Cs5AgI4 (space group I4/mmm) was studied in r2SCAN (remark: without LO-TO splitting), where its maximum zone-center phonon frequency (no LO-TO splitting) equals 71 1/cm.
Within HSE06, BaFr$_2$Cl$_4$ (space group I4/mmm) (fixed Fr$_2$PbCl$_4$ cell) (remark: without LO-TO splitting) is found to have a maximum zone-center phonon frequency (no LO-TO splitting) of 286 1/cm.